First-principles data

P on Si's site near the interface of SiO2 on Si(001) (model 3) (7.7 Å on the silicon side of interface no. 1) was studied in HSE06 (remark: one site in one model; this method missed its lab check), where its Fermi energy relative to the Si VBM at which charge states +1 and 0 are equally stable equals 1.08 eV.